Computed values

Within r²SCAN with semicore states, a Zn atom (bonded to 4 O at 1.92 to 2.14 Å) in amorphous InGaZnO₄ with a low mass density of 5.24 g cm⁻³ (pristine structure from quench run 2) (remark: such values missed their lab check; a learned potential made the glass; the sign means little, as η is near 1) is found to have a ⁶⁷Zn quadrupolar coupling constant C_Q of -25.1 MHz.